Q: What does r2SCAN+rVV10 give for Rb2MnSiS4 (Fddd)?
A: The Rb-site V_zz is 2.58 ×10²¹ V/m², the EFG asymmetry parameter η at the Rb site is 0.99, the absolute value of eQV_zz/h at the rubidium nucleus is 8.34 MHz, the frequency of the uppermost Rb NQR line is 4.80 MHz, the Mn-site V_zz is -3.06 ×10²¹ V/m² and the EFG asymmetry parameter η at the Mn site is 0.04.